| Compound | Symmetry | Theory | Remark | K/G | Longitudinal acoustic velocity [km/s] | Shear-wave speed cs [km/s] | Debye-averaged speed of sound [km/s] | Debye temperature [K] | Minimum lattice thermal conductivity [W/m·K] |
|---|---|---|---|---|---|---|---|---|---|
| MgO6WZr | P42nm, No. 102 | DFT-r2SCAN | - | 2.01 | 6.92 | 3.78 | 4.22 | 554 | 1.6 |
| CoPS | Pmn21, No. 31 | DFT-r2SCAN | - | 1.25 | 8.08 | 5.03 | 5.54 | 694 | 1.8 |
| AgPrSn | P63mc, No. 186 | DFT-r2SCAN | metallic, and in good metals electrons carry most of the heat | 1.73 | 4.01 | 2.29 | 2.54 | 256 | 0.55 |
| Cs2Ag2Ni(SCN)6·2H2O | P21/c, No. 14 | r²SCAN+rVV10 | - | 2.64 | 2.77 | 1.39 | 1.56 | 179 | 0.46 |
| GaScZn | Imm2, No. 44 | DFT-r2SCAN | metallic, and in good metals electrons carry most of the heat | 1.28 | 5.57 | 3.45 | 3.80 | 437 | 1.0 |
| BaMnFeF7 | C2/c | r²SCAN+U | - | 2.63 | 4.69 | 2.35 | 2.64 | 330 | 0.92 |
| AlNb6W5 | Immm, No. 71 | DFT-r2SCAN | metallic, and in good metals electrons carry most of the heat | 2.60 | 5.26 | 2.65 | 2.97 | 345 | 0.89 |
| cubic perovskite Cl3MnTl | Pm-3m, No. 221 | r²SCAN+U+rVV10 | - | 2.03 | 3.75 | 2.04 | 2.28 | 233 | 0.51 |
| IrRuZr6 | I4/mmm, No. 139 | DFT-r2SCAN | metallic, and in good metals electrons carry most of the heat | 2.37 | 4.75 | 2.47 | 2.76 | 302 | 0.73 |
| LaSe3V | Pnma, No. 62 | DFT-r2SCAN | - | 1.72 | 4.66 | 2.66 | 2.96 | 311 | 0.69 |
| Nb2S4Se2Ti | R3m, No. 160 | r²SCAN+rVV10 | metallic, and in good metals electrons carry most of the heat | 1.94 | 4.16 | 2.30 | 2.56 | 278 | 0.65 |
| GaMg2SiSr | I4mm, No. 107 | DFT-r2SCAN | metallic, and in good metals electrons carry most of the heat | 1.21 | 5.65 | 3.54 | 3.90 | 407 | 0.87 |
| MnSe4Sn | P2/m, No. 10 | r²SCAN+rVV10 | metallic, and in good metals electrons carry most of the heat | 1.84 | 3.19 | 1.79 | 1.99 | 206 | 0.45 |
| Y4PtTe2S | P2/m | r²SCAN+rVV10 | metallic, and in good metals electrons carry most of the heat | 1.86 | 4.24 | 2.37 | 2.64 | 265 | 0.57 |
| Hf2Nb2Au | I4/mmm | DFT-r2SCAN | metallic, and in good metals electrons carry most of the heat | 2.76 | 4.20 | 2.08 | 2.33 | 259 | 0.65 |
| Ag2Al10La | Fmmm, No. 69 | DFT-r2SCAN | metallic, and in good metals electrons carry most of the heat | 2.20 | 5.57 | 2.97 | 3.31 | 377 | 0.94 |
| LiRhSnO4 | Imma | DFT-r2SCAN | - | 1.91 | 5.79 | 3.22 | 3.58 | 470 | 1.3 |
| Cu12Ga3Ge | P4/mmm | DFT-r2SCAN | metallic, and in good metals electrons carry most of the heat | 3.01 | 4.89 | 2.35 | 2.64 | 341 | 1.0 |
| Cu3S2Se2Sn | C2, No. 5 | DFT-r2SCAN | metallic, and in good metals electrons carry most of the heat | 2.82 | 4.52 | 2.22 | 2.49 | 270 | 0.66 |
| Al13Au9La4 | P-6m2, No. 187 | DFT-r2SCAN | metallic, and in good metals electrons carry most of the heat | 2.28 | 4.43 | 2.33 | 2.61 | 288 | 0.70 |
| FePd2Ti | P4/mmm, No. 123 | DFT-r2SCAN | metallic, and in good metals electrons carry most of the heat | 2.02 | 5.57 | 3.04 | 3.40 | 417 | 1.1 |
| half-Heusler PtSbTm | - | DFT-r2SCAN | - | 2.01 | 4.03 | 2.20 | 2.46 | 257 | 0.58 |
| C8H3Cl2CuNO4 | P21/c, No. 14 | r²SCAN+rVV10 | - | 2.12 | 4.34 | 2.33 | 2.60 | 331 | 0.92 |
| AuBaPd2 | R-3m, No. 166 | DFT-r2SCAN | - | 2.83 | 3.54 | 1.73 | 1.95 | 209 | 0.51 |